According to rev-vdW-DF2, Ga<sub>8</sub>SbBr<sub>8</sub>Cl<sub>7</sub> (space group P2) has a formation energy of -0.8 eV/atom. According to r2SCAN, Ba<sub>16</sub>LaCu<sub>7</sub>NpTe<sub>7</sub>O<sub>48</sub> (space group Cmmm) has a formation energy of -2.2 eV/atom. At the r2SCAN level, CsRbCa<sub>2</sub>HfNb<sub>2</sub>O<sub>10</sub> (space group P2<sub>1</sub>) shows a formation energy of -3.1 eV/atom. At the r2SCAN level, SrCa(O<sub>2</sub>)(OH)<sub>2</sub> (space group P2<sub>1</sub>/m) shows a formation energy of -2.0 eV/atom.